{"compound": "intermetallic AgRhPdZn", "space_group": "F-43m, no. 216", "method": "OFR2", "energy of formation [eV per atom]": -0.08}
{"compound": "indium tin selenide In2SnSe", "space_group": "I-42d, no. 122", "method": "r²SCAN+rVV10", "energy of formation [eV per atom]": -0.28}
{"compound": "iridium boride IrB2", "space_group": "Pmmn, no. 59", "method": "RPA@r²SCAN", "energy of formation [eV per atom]": -0.05}
{"compound": "intermetallic RhIrAl2", "space_group": "Fm-3m, no. 225", "method": "DFT (PBEsol)", "energy of formation [eV per atom]": -1.01}
{"compound": "tantalum niobium carbide TaNbC2", "space_group": "R3m, no. 160", "method": "SevenNet-0 (machine-learned potential)", "energy of formation [eV per atom]": -0.45}
{"compound": "CdMg3S3Se", "space_group": "Pmm2, no. 25", "method": "DFT (PBEsol)", "energy of formation [eV per atom]": -1.16}
{"compound": "CSi5", "space_group": "Imm2, no. 44", "method": "r2SCAN meta-GGA", "energy of formation [eV per atom]": 0.12}
{"compound": "Ta4GaSiN2", "space_group": "P-6m2", "method": "HSE06 hybrid DFT", "remark": "doubtful: it includes the strain energy of another functional's geometry", "energy of formation [eV per atom]": -0.65}
{"compound": "intermetallic MgY2Au", "space_group": "P4/mmm, no. 123", "method": "optB88-vdW", "energy of formation [eV per atom]": -0.53}
{"compound": "intermetallic MgNiIn", "space_group": "I4mm, no. 107", "method": "r²SCAN+rVV10", "remark": "doubtful: it includes the strain energy of another functional's geometry", "energy of formation [eV per atom]": -0.14}
{"compound": "ScIrGa5", "space_group": "P4/mmm", "method": "DFT (PBEsol)", "energy of formation [eV per atom]": -0.54}
{"compound": "intermetallic V4PdZn", "space_group": "P4/mmm, no. 123", "method": "rSCAN", "remark": "doubtful: it includes the strain energy of another functional's geometry", "energy of formation [eV per atom]": -0.07}
{"compound": "FeC2N2S2", "space_group": "C2/m, no. 12", "method": "OFR2", "remark": "not the ground state; doubtful: it includes the strain energy of another functional's geometry", "energy of formation [eV per atom]": 0.14}
{"compound": "Ag2Ga2Te3S", "space_group": "C2, no. 5", "method": "DFT (PBEsol)", "energy of formation [eV per atom]": -0.28}
{"compound": "barium magnesium tin nitride BaMg3SnN4", "space_group": "Cm, no. 8", "method": "r2SCAN meta-GGA", "energy of formation [eV per atom]": -0.73}
{"compound": "potassium palladium phosphide KPd2P2", "space_group": "I4/mmm, no. 139", "method": "PET-MAD-S 1.6 (machine-learned potential)", "energy of formation [eV per atom]": -0.52}